Simulation summary

r2SCAN run on tetragonal ZrO₂, hydrogen interstitial (Hᵢ) finished: r_min(H–O), charge state q = +1 = 1.03 Å